zinc-blende GaAs [F-43m], interstitial Co, charge +1, 2 unpaired electrons, no free-carrier scattering, 1e20 defects/cm³, 300 K, relaxation-time approximation
functional: r²SCAN + T-matrix and Boltzmann transport
remark: this method missed its lab check on dopants that give free carriers; the defect's scattering is probably a little low; leaves out scattering by the defect's spin or reorientation
phonon frequency (below which 50% of the heat is carried): 1.6 THz
phonon mean free path (below which 50% of the heat is carried): 200 nm

InAs, point defect Zn$_{\mathrm{i}}$, q = +2, defect density 1×10²⁰ cm⁻³, RTA at 300 K, without phonon-carrier scattering
functional: r²SCAN + T-matrix and Boltzmann transport
remark: this method missed its lab check on dopants that give free carriers; the defect's scattering is probably a little low; the host's gap nearly or wholly closes in this functional
phonon frequency (below which 50% of the heat is carried): 0.91 THz
phonon mean free path (below which 50% of the heat is carried): 420 nm

diamond cubic Si [Fd-3m], Mn on Si's site, charge +1, 2 unpaired electrons, no free-carrier scattering, 1e20 defects/cm³, 300 K, relaxation-time approximation
functional: PBEsol (partly with r²SCAN force constants) + T-matrix and Boltzmann transport
remark: the same calculation in r2SCAN missed its lab check on dopants that give free carriers; leaves out scattering by the defect's spin or reorientation; from a small supercell, whose images affect the defect strongly; sensitive to a small gap between the defect's levels
phonon frequency (below which 50% of the heat is carried): 1.4 THz
phonon mean free path (below which 50% of the heat is carried): 1600 nm

4H-SiC, point defect Na$_{\mathrm{C}}$, 4H, hexagonal C site, q=+2, 1 unpaired e⁻, Na in a vacancy–interstitial-like position, 1·10²⁰ defects per cm³, free-carrier scattering neglected, 300 K, single-mode RTA
functional: HSE06 (partly with r²SCAN force constants) + T-matrix and Boltzmann transport
remark: the same calculation in r2SCAN missed its lab check on dopants that give free carriers; the defect's scattering is probably a little low; leaves out scattering by the defect's spin or reorientation; may not be converged in the phonon mesh; from a small supercell, whose images affect the defect strongly; rough, as a distortion around the defect is nearly unstable
phonon frequency (below which 50% of the heat is carried): 3.5 THz
phonon mean free path (below which 50% of the heat is carried): 440 nm

ZnO, point defect Br$_{\mathrm{O}}$, q = +1, defect density 1×10²⁰ cm⁻³, RTA at 300 K, without phonon-carrier scattering
functional: HSE06 (partly with r²SCAN force constants) + T-matrix and Boltzmann transport
remark: the same calculation in r2SCAN missed its lab check on dopants that give free carriers; the defect's scattering is probably a little low
phonon frequency (below which 50% of the heat is carried): 1.7 THz
phonon mean free path (below which 50% of the heat is carried): 150 nm

monoclinic HfO2 [P21/c], Co on Hf's site, charge -2, 3 unpaired electrons, no free-carrier scattering, 1e20 defects/cm³, 300 K, relaxation-time approximation
functional: r²SCAN + T-matrix and Boltzmann transport
remark: this method missed its lab check on dopants that give free carriers; the defect's scattering is probably a little low; leaves out scattering by the defect's spin or reorientation; the host's anharmonic force constants fit less well than usual
phonon frequency (below which 50% of the heat is carried): 2.2 THz
phonon mean free path (below which 50% of the heat is carried): 38 nm

wurtzite GaN [P63mc], interstitial Al, charge +1, no free-carrier scattering, 1e20 defects/cm³, 300 K, relaxation-time approximation
functional: HSE06 (partly with r²SCAN force constants) + T-matrix and Boltzmann transport
remark: the same calculation in r2SCAN missed its lab check on dopants that give free carriers; the defect's scattering is probably a little low; rough, as an atom is too loosely held to be harmonic
phonon frequency (below which 50% of the heat is carried): 2.5 THz
phonon mean free path (below which 50% of the heat is carried): 350 nm